Calculated properties

(10-11)-oriented barium metatantalate surface (P-31m, No. 162) by r2SCAN meta-GGA -> surface energy 0.70 J m-2
(001)-oriented GaLi3K2Se4 surface (Ibam, No. 72) by r2SCAN meta-GGA (remark: may be polar) -> surface energy 0.91 J m-2
(20-21)-oriented Pt3Ni3GeSi2 surface (P-62m, No. 189), spin polarisation off by r2SCAN meta-GGA -> surface energy 1.58 J m-2
(101)-oriented titanyl nitrate surface (I2_12_12_1, No. 24) by r²SCAN+U+rVV10 (remark: may be polar) -> surface energy 0.51 J m-2
(10-10)-oriented TaTi2N3 surface (P6_3/mmc, No. 194) by r2SCAN meta-GGA -> surface energy 2.13 J m-2
ReCo8 (I4/mmm), (211) surface by r2SCAN meta-GGA -> surface energy 2.77 J m-2
InGaAs2 (I-42d), (102) surface by r2SCAN meta-GGA -> surface energy 0.63 J m-2
(11-22)-oriented NiFe3Zr2 surface (P6_3/mmc, No. 194) by r2SCAN meta-GGA -> surface energy 2.27 J m-2
(311)-oriented ScBiBa2O6 surface (Fm-3m, No. 225) by r2SCAN meta-GGA -> surface energy 1.06 J m-2
NiRuP6 (C2/m), (110) surface, no spin by r2SCAN meta-GGA -> surface energy 1.34 J m-2
W7Mo (Im-3m), (211) surface by r2SCAN meta-GGA -> surface energy 3.65 J m-2
(10-2)-oriented BeTa4Si3As4 surface (Pm, No. 6) by r2SCAN meta-GGA -> surface energy 1.72 J m-2